Simulation summary

compound & space group & case & functional & computed minimum vertical band gap [eV] \\
\hline
KCuH$_{2}$ & No. 12 & +3% uniaxial strain along [001], other dimensions held & RS-DDH & 3.230 \\
Hf$_{2}$SnS$_{2}$Se$_{4}$ & No. 156 & - & HSE06+D3(BJ) & 2.012 \\